Computed values

compound & system & theory & remark & result \\
\hline
hydroxylated monoclinic HfO$_2$ ($\bar{1}$11) facet with 2.3 terminal OH and 2.3 μ-OH groups per nm² & C atom (bonded to 2 H, C and Ru, and to Hf of the surface) of intact adsorbed (2,4-dimethylpentadienyl)(ethylcyclopentadienyl)ruthenium, areal coverage of 0.76 per square nanometer & HSE06 ΔSCF on r²SCAN+rVV10 geometries & its lab check passed, but had no case like this & C 1s core-electron binding energy (CEBE) from the adsorbate-free substrate's vacuum level on a scale anchored to one measured line 288.94 eV \\
dehydrated amorphous SiO$_2$ with strained, exposed Si sites and 1.4 free OH/nm² & C atom (bonded to 2 H and 2 C; one of 2 alike) of intact adsorbed trimethyl(pyrrolidino)silane, areal coverage of 0.69 per square nanometer & HSE06 ΔSCF on r²SCAN+rVV10 geometries & its lab check passed, but had no case like this; one small patch, and a learned potential made the glass; the surface is metastable, as it has a lower form & C 1s core-electron binding energy (CEBE) from the adsorbate-free substrate's vacuum level on a scale anchored to one measured line 290.77 eV \\
clean Ru(0001) & C atom (in C4H9S; bonded to 3 H and C) of reacted BuSH (split into C4H9S (on Ru) and H (on Ru)), areal coverage of 0.99 per square nanometer & RPBE ΔSCF on r²SCAN+rVV10 geometries & its lab check passed, but had no case like this; other products may be lower & C 1s binding energy (referenced to the Fermi level, calibrated to one measured line) 284.59 eV \\
gaseous formic acid (HCOOH) & C atom (bonded to H and 2 O), gas phase, single molecule & PBEsol ΔSCF on r²SCAN+rVV10 geometries & - & C 1s binding energy (referenced to the vacuum level, calibrated to one measured line) 295.59 eV; C 1s XPS peak shift in binding energy, referenced to C with 4 bonded H neighbours in CH$_4$ vapour 4.75 eV \\
a-Al$_2$O$_3$ functionalized with OH at 7.2 groups/nm² & C atom (bonded to 2 H, C and S) of intact adsorbed EtSH, areal coverage of 0.90 per square nanometer & r²SCAN ΔSCF on r²SCAN+rVV10 geometries & its lab check passed, but had no case like this; one small patch, and a learned potential made the glass; the surface is metastable, as it has a lower form & C 1s core-electron binding energy (CEBE) from the adsorbate-free substrate's vacuum level on a scale anchored to one measured line 291.27 eV \\
gaseous (ethyldimethylamine)trihydridoaluminium (AlH3(NEtMe2)) & C atom (bonded to 3 H and C), gas phase, single molecule & RPBE ΔSCF on r²SCAN+rVV10 geometries & its lab check passed, but lacked some of these elements & C 1s binding energy (referenced to the vacuum level, calibrated to one measured line) 290.92 eV; C 1s XPS peak shift in binding energy, referenced to C with 4 bonded H neighbours in CH$_4$ vapour 0.08 eV \\
H-terminated Si(100)-(2×1) (one H per dimer atom) & C atom (in C5H6F3O2; bonded to H, O and 2 C) of reacted trifluoroacetylacetone (enol) (turned into C5H6F3O2 (with H from the slab, on Si)), areal coverage of 0.85 per square nanometer & HSE06 ΔSCF on r²SCAN+rVV10 geometries & its lab check passed, but had no case like this; other products may be lower & C 1s core-electron binding energy (CEBE) from the adsorbate-free substrate's vacuum level on a scale anchored to one measured line 291.84 eV \\
clean Mo(110) & C atom (bonded to H, 2 C and Ru, and to Mo of the surface; C-C 1.52 to 1.53 Å, C-Ru 2.12 Å, C-surface Mo 2.29 Å; one of 2 alike) of intact adsorbed (benzene)(1,3-cyclohexadiene)ruthenium, areal coverage of 0.89 per square nanometer & RPBE ΔSCF on r²SCAN+rVV10 geometries & its lab check passed, but had no case like this; partly dissociated, with a bond stretched by over 18% & C 1s binding energy (referenced to the Fermi level, calibrated to one measured line) 284.30 eV \\
hydroxylated anatase TiO2(001), with 4.7 terminal OH per nm² & C atom (bonded to 3 H and Si; one of 3 alike) of intact adsorbed SiMe3(NMe2), coverage 0.78 per nm² & r²SCAN ΔSCF on r²SCAN+rVV10 geometries & its lab check passed, but had no case like this; the real surface's full reconstruction is left out; at best metastable, as a reacted form is lower & C 1s core-electron binding energy (CEBE) from the adsorbate-free substrate's vacuum level on a scale anchored to one measured line 289.30 eV \\
(111) face of TiN with a full O adlayer, one-third H-capped, occupying the positions of the missing next N layer & C atom (bonded to H, O and C, and to Ti of the surface) of intact adsorbed benzaldehyde, areal coverage of 1.08 per square nanometer & r²SCAN ΔSCF on r²SCAN+rVV10 geometries & its lab check passed, but had no case like this; an idealized termination; a bond of the surface opens & C 1s binding energy (referenced to the Fermi level, calibrated to one measured line) 284.94 eV \\
clean Cu(111) & C atom (in C2H5; bonded to 2 H and C, and to 3 Cu of the surface) of reacted ZnEt2 (split into C2H5Zn (on Cu) and C2H5 (on Cu)), areal coverage of 0.67 per square nanometer & RPBE ΔSCF on r²SCAN+rVV10 geometries & its lab check passed, but had no case like this; other products may be lower & C 1s binding energy (referenced to the Fermi level, calibrated to one measured line) 283.76 eV \\
bare wurtzite ZnO(10$\bar{1}$0) surface & C atom (in C4H12HfN2; bonded to 3 H and N; C-N 1.46 Å) of the adsorbed product of the step Hf(NMe2)3* → Hf(NMe2)2* + NMe2* (earlier: Hf(NMe2)4 dissociates at its bond to NMe2), areal coverage of 0.75 per square nanometer & r²SCAN ΔSCF on r²SCAN+rVV10 geometries & its lab check passed, but had no case like this; the product may have lower forms & C 1s core-electron binding energy (CEBE) from the adsorbate-free substrate's vacuum level on a scale anchored to one measured line 291.15 eV \\
bare W(110) & C atom (bonded to 3 H and C) of intact adsorbed EtCOOH, coverage 0.88 per nm² & PBEsol ΔSCF on r²SCAN+rVV10 geometries & its lab check passed, but had no case like this & C 1s binding energy (referenced to the Fermi level, calibrated to one measured line) 284.55 eV \\
bare (110) face of RuAl & C atom (in CH3; bonded to 3 H, and to 2 Ru of the surface) of reacted AlMe2(OiPr) (split into C4H10AlO (on Al and Ru) and CH3 (on Ru)), areal coverage of 1.00 per square nanometer & RPBE ΔSCF on r²SCAN+rVV10 geometries & its lab check passed, but had no case like this; other products may be lower & C 1s binding energy (referenced to the Fermi level, calibrated to one measured line) 283.97 eV \\
clean ($\bar{1}$11)-oriented monoclinic ZrO$_2$ surface & C atom (in CHO2; bonded to H and 2 O) of reacted HCOOH (split into CHO2 (on Zr) and H (on O)), areal coverage of 0.75 per square nanometer & PBEsol ΔSCF on r²SCAN+rVV10 geometries & its lab check passed, but had no case like this; other products may be lower; less sure, as electrons probably drifted into a level that the hole pulls down & C 1s core-electron binding energy (CEBE) from the adsorbate-free substrate's vacuum level on a scale anchored to one measured line 293.73 eV \\
Ir(111) with a quarter monolayer of O adsorbed at fcc hollows in a (2×2) pattern & C atom (in C4H10Al; bonded to 3 H and C; one of 2 alike) of reacted AlEt3 (split into C4H10Al (on Ir and O) and C2H5 (on O)), areal coverage of 0.98 per square nanometer & PBEsol ΔSCF on r²SCAN+rVV10 geometries & its lab check passed, but had no case like this; other products may be lower & C 1s binding energy (referenced to the Fermi level, calibrated to one measured line) 283.98 eV \\
clean NiSi(010) surface (indexed in Pnma with b as the shortest axis) & C atom (bonded to 3 H and Al) of intact adsorbed AlMe3, areal coverage of 0.89 per square nanometer & RPBE ΔSCF on r²SCAN+rVV10 geometries & its lab check passed, but had no case like this; the thin slab distorts; the surface is metastable, as it has a lower form; at best metastable, as a reacted form is lower & C 1s binding energy (referenced to the Fermi level, calibrated to one measured line) 283.48 eV \\
bare cubic TaN(100), distorted & C atom (bonded to H and 2 C, and to Ta of the surface; C-C 1.37 to 1.49 Å, C-surface Ta 2.78 Å; one of 2 alike) of intact adsorbed pyridine, coverage 0.65 per nm² & r²SCAN ΔSCF on r²SCAN+rVV10 geometries & its lab check passed, but had no case like this; the thin slab distorts; the surface is metastable, as it has a lower form; the slab is probably too thin, so it may be 0.4 eV off & C 1s binding energy (referenced to the Fermi level, calibrated to one measured line) 284.60 eV \\
bare Ta(110) & C atom (in C8H10O2Ru; bonded to 3 H and C; one of 2 alike) of the adsorbed product of the step Ru(dmbd)(CO)3 → Ru(dmbd)(CO)2* + CO* (dmbd = 2,3-dimethylbutadiene), coverage 0.81 per nm² & RPBE ΔSCF on r²SCAN+rVV10 geometries & its lab check passed, but had no case like this; the product may have lower forms; a charge-transfer final state, so the main line may lie higher & C 1s binding energy (referenced to the Fermi level, calibrated to one measured line) 285.10 eV \\
clean Co(0001) & C atom (in C4H4S; bonded to H and 2 C, and to Co of the surface; C-C 1.43 to 1.45 Å, C-surface Co 2.30 Å) of reacted thiophene (rearranged), areal coverage of 1.19 per square nanometer & RPBE ΔSCF on r²SCAN+rVV10 geometries & its lab check passed, but had no case like this; other products may be lower & C 1s binding energy (referenced to the Fermi level, calibrated to one measured line) 284.54 eV \\
Si$_{0.5}$Ge$_{0.5}$(100)-(2×1):H with one H per dimer atom & C atom (in C6H18N3Sn; bonded to 3 H and N; one of 6 alike) of reacted Sn(NMe2)4 (split into C6H18N3Sn (on Ge) and C2H6N (on Si)), areal coverage of 0.82 per square nanometer & r²SCAN ΔSCF on r²SCAN+rVV10 geometries & its lab check passed, but had no case like this; one random arrangement of the alloy; other products may be lower & C 1s core-electron binding energy (CEBE) from the adsorbate-free substrate's vacuum level on a scale anchored to one measured line 289.84 eV \\
gaseous triethylphosphine (PEt3) & C atom (bonded to 3 H and C; one of 3 alike), isolated molecule & RPBE ΔSCF on r²SCAN+rVV10 geometries & - & C 1s binding energy (referenced to the vacuum level, calibrated to one measured line) 290.43 eV; C 1s XPS peak shift in binding energy, referenced to C with 4 bonded H neighbours in CH$_4$ vapour -0.41 eV \\
gaseous triisobutylaluminium (Al(iBu)3) & C atom (bonded to 2 H, C and Al; one of 3 alike), gas phase, single molecule & HSE06 ΔSCF on r²SCAN+rVV10 geometries & its lab check passed, but lacked some of these elements & C 1s binding energy (referenced to the vacuum level, calibrated to one measured line) 288.98 eV; C 1s XPS peak shift in binding energy, referenced to C with 4 bonded H neighbours in CH$_4$ vapour -1.86 eV \\
bare (10$\bar{1}$0) face of AlN & C atom (in C3H9Si; bonded to 3 H and Si, and to Al of the surface) of reacted SiMe4 (split into C3H9Si (on Al and N) and CH3 (on Al)), areal coverage of 1.08 per square nanometer & HSE06 ΔSCF on r²SCAN+rVV10 geometries & its lab check passed, but had no case like this; other products may be lower & C 1s core-electron binding energy (CEBE) from the adsorbate-free substrate's vacuum level on a scale anchored to one measured line 289.83 eV \\